diamond cubic Si in Fd-3m, defect pair of Au on a lattice site and interstitial C, charge -2, Cs symmetry, local vibrational mode: the highest of 2 | HSE06 at r2SCAN's lattice | harmonic mode frequency ω (64-site supercell, Brillouin zone sampled at one point): 996 cm⁻¹
low quartz (SiO2), defect pair of a Mg dopant on a Si site and interstitial H, charge -1, C1 symmetry, local vibrational mode: the highest of 3, mainly a stretch of O-H | PBEsol at r2SCAN's lattice | harmonic mode frequency ω (72-site supercell, Brillouin zone sampled at one point): 3141 cm⁻¹
beta-Si3N4 in P63/m, defect pair of a Mg dopant on a Si site and a Si antisite on the N site, charge -2, C1 but nearly Cs symmetry, local vibrational mode: the 3rd highest of 4 found about its light atoms, mostly of atoms other than the defect's Mg | PBEsol at r2SCAN's lattice (remark: further local modes may be missing; may lie within the host's longitudinal optical band) | ω_harm: 1160 cm⁻¹